Calculated properties

- the reaction Ru(EtCp)2* → Ru(cyclo[C(CHCH3)CHCHCHCH])(EtCp)* + H* on Ru(0001) precovered with 5.0 H per nm², 1.59 nm² cell: r2SCAN+rVV10//rev-vdW-DF2 (remark: the same calculation in rev-vdW-DF2 missed its lab check on clean surfaces' barriers; the search may have missed a lower arrangement of the layer; any barrier to entering the layer is left out) transition-state energy referenced to the vapour-phase reactant -1.34 eV
- N-for-O substitution at the (010)-plane 180° ferroelectric domain wall in o-phase (Pca2_1) HfO2, with the tetragonal pattern kept and the polar layers in register, at -1% biaxial strain across the polar axis, charge -1, defect at (0.25, 0.75, 0.25) of the non-polar parent's cell, 3-fold O site, one defect per 53 Å² of wall, wall moving with oxygen staying in its cation tetrahedron: r2SCAN on r2SCAN+rVV10 geometries (remark: not checked against measurements) total barrier to moving the same area of domain wall with no defect present 0.235 eV
- one Cl atom on free-standing graphene with a six-atom hole (one ring) whose 6 rim atoms are replaced by N: rev-vdW-DF2 on r2SCAN+rVV10 geometries (remark: r2SCAN+rVV10 missed the one such barrier measured; partly strain, at r2SCAN+rVV10's lattice constant) penetration barrier through the sheet from the landing site 0.59 eV, ETS for permeation (relative to the free atom) -0.12 eV, energy relative to ½ Cl2 (at the transition state for passing through) 1.29 eV
- clean (110)-oriented RuAl surface, C atom (bonded to 2 H and 2 C; one of 2 alike) of intact adsorbed (benzene)(1,3-cyclohexadiene)ruthenium, at a coverage of 1.00/nm²: r2SCAN ΔSCF on r2SCAN+rVV10 geometries (remark: its lab check passed, but had no case like this; partly dissociated, with a bond stretched by over 18%; at best metastable, as a reacted form is lower; the hole is probably overscreened in this small cell; a charge-transfer final state, so the main line may lie higher) C 1s XPS peak position on a Fermi-referenced binding-energy scale calibrated with one measured line 285.46 eV
- rhombohedral barium metatitanate [R3m, no. 160], Ar at an interstitial site: G0W0@r2SCAN + r2SCAN relaxation energies (remark: the carriers may be the host's own; a lower state may be missing; the guest may have taken a host atom's site; the host's gap is unsure; the carriers probably lie mostly on the host's atoms; not converged with the cell's size; not checked against measurements) (+3/+2) thermodynamic transition level above the valence band edge 0.44 eV
- amorphous Ga2O3, hydroxyl's H at interstitial H (charge 0; with one electron trapped on metals): HSE06 on r2SCAN geometries (remark: not checked against measurements; a learned potential made the glass; such forms are almost never the stable ones; some sites may ionize in a larger cell) average isotropic ¹H hyperfine coupling constant over 4 sites -13 MHz, minimum isotropic ¹H hyperfine coupling constant over 4 sites -21 MHz, ¹H Fermi contact hyperfine coupling (highest of 4 sites) -6 MHz, spread (1 s.d.) of the isotropic hyperfine constant a_iso of ¹H among 4 sites 6.00 MHz
- CH2N_ads → CH2_ads + N_ads on aluminum-terminated theta-phase CuAl2(001): harmonic transition-state theory on optB88-vdW//rev-vdW-DF2 (remark: the same calculation in rev-vdW-DF2 missed its lab check on barriers) base-10 logarithm of the forward reaction rate constant in s⁻¹ at 200 °C 3.3, base-10 logarithm of the forward reaction rate constant in s⁻¹ at 300 °C 5.1, base-10 logarithm of the forward reaction rate constant in s⁻¹ at 400 °C 6.3, log10 of the site-normalized backward rate constant in s⁻¹ at unit coverages, 300 °C -4.4
- loss of one I atom from adsorbed SiH3I to the surface, forming SiH3* and I*, on Si-terminated CoSi2(111): r2SCAN+rVV10//rev-vdW-DF2 (remark: not checked against measurements) reaction energy with each species adsorbed separately -1.48 eV